Calculated properties

Compound, Symmetry, Case, Method, Remark, Result, observed
Na2S2O5, P21/m, -, MACE-MPA-0 (machine-learned potential), -, energy of formation -1.65 eV/atom, Na2S2O5 (P21/c): formation enthalpy -1.6821 eV/atom (298 K)
zinc telluride, "F-43m, no. 216", [001]–[110] shear strain: +4.5%, DFT (LDA), doubtful, mean electronic relative permittivity 9.209; long-wavelength refractive index (mean over directions) 3.035, "unstrained ZnTe (F-43m): electronic permittivity 7.4; unstrained ZnTe (cubic, F-43m): refractive index 2.684 (at 10000 nm)"
InGaB2As3Sb, "Cm, no. 8", -, DFT-r2SCAN, -, lowest optical phonon at the zone centre (negative if imaginary) 40.48 cm⁻¹, -
In2NAs, "P3m1, no. 156", -3% (10-10) biaxial strain, DFT-r2SCAN, -, "density of states within about 0.2 eV of the Fermi level 0.116 states/eV per atom; Drude plasma energy (mean over directions) 1.965 eV; resistivity times mean free path, ρλ (mean over directions) 70.28 10⁻¹⁶ Ω m²; energy relative to the unstrained cell 16.03 meV/atom; mean in-plane stress, positive in tension -4.014 GPa", -
Hf2FeCu, Fm-3m, -, PET-OMat-S (machine-learned potential), -, longitudinal speed of sound in a polycrystal 4.064 km/s; transverse speed of sound in a polycrystal 1.898 km/s; elastic Debye temperature 251.9 K, -
AuCd-type MoPt, -, [010]–[001] shear strain: +1.2%, DFT-PBEsol, -, density of states within about 0.2 eV of the Fermi level 0.736 states/eV per atom; mean Fermi velocity 3.721 10⁵ m/s; energy relative to the unstrained cell 0.950 meV/atom; shear stress 1.694 GPa, -
LaPd2Al, "P6_3/mmc, no. 194", -, DFT-PBEsol, -, density of states within about 0.2 eV of the Fermi level 0.531 states/eV per atom; shear modulus (Hill average) 35.39 GPa; Young's modulus (Hill average) 94.35 GPa; elastic constant C11 164.7 GPa; elastic constant C12 82.39 GPa; elastic constant C13 64.32 GPa, -
RbCsMgBrCl3, "I4mm, no. 107", -, vdW-DF2, -, energy of mixing from RbCsMgCl4 and RbCsMgBr4 in the I4mm structure -12.10 meV/atom, -
TiHf2B6, "P6/mmm, no. 191", with the lattice vectors of ScHf2B6, DFT-HSE06, -, density of states within about 0.2 eV of the Fermi level 0.099 states/eV per atom, -
MoCoP, "P-62m, no. 189", -, MACE-MPA-0 (machine-learned potential), -, bulk modulus 294 GPa, -
CsHS3, "P2_1, no. 4", -, DFT-PBEsol, without LO-TO splitting, top optical phonon 1534 cm-1, -
LiAgGa2Te4, "I-4, no. 82", uniaxial [110] strain of +3.6%, Hartree-Fock, -, volume 33.9 Å³/atom, -
KScMnCl6, "P312, no. 149", -, DFT-HSE06, -, calculated band gap 4.68 eV, -
LaHg3Al, "I4mm, no. 107", with the lattice vectors of LaZn3Al, DFT (LDA), -, calculated band gap 0.00 eV, -
Ca3LaFe4C4, "I4mm, no. 107", -, MACE-MPA-0 (machine-learned potential), without LO-TO splitting, top optical phonon 509 cm-1, -
K2NiF4-type Ca2SiO4, I4/mmm, +0.8% uniaxial strain along [110], PBEsol+D3(BJ), -, calculated smallest direct gap 5.038 eV, -
HfTiGe2O8, I-4, at 8 GPa, DFT-r2SCAN, without LO-TO splitting, top optical phonon 835 cm-1, -
LaFe2Ge2, I4/mmm, +0.8% uniaxial strain along [100], MACE-MPA-0 (machine-learned potential), -, lowest optical phonon at the zone centre (negative if imaginary) 83.17 cm⁻¹, -
Rb3CdH5, "I4/mcm, no. 140", "+2.4% (001) biaxial strain, out-of-plane dimension fixed", DFT-r2SCAN, without LO-TO splitting, top optical phonon 1410 cm-1, -
La2Sc3P4As, Imm2, -, DFT-PBEsol, -, lowest optical phonon at the zone centre (negative if imaginary) 54.85 cm⁻¹, -
CuHg2InS4, "Cm, no. 8", with the lattice vectors of CuHg2InSe4, DFT-PBEsol, -, lowest optical phonon at the zone centre (negative if imaginary) 19.20 cm⁻¹, -
MgYIr2Ga2, "P-3m1, no. 164", "+2% (0001) biaxial strain, out-of-plane dimension fixed", DFT-PBEsol, -, "density of states within about 0.2 eV of the Fermi level 0.342 states/eV per atom; energy relative to the unstrained cell 13.96 meV/atom; mean in-plane stress, positive in tension 6.319 GPa", -
HfZrS2Se2, "Cm, no. 8", uniaxial [010] strain of +1%, HSE06+D3, without LO-TO splitting, top optical phonon 313 cm-1, -
LaZnSi, Pmmm, -, DFT-r2SCAN, -, lattice constant a 4.203 Å; lattice constant b 4.418 Å; lattice constant c 7.257 Å; density 5.727 g/cm³; mean distance to the nearest neighbour 2.692 Å, -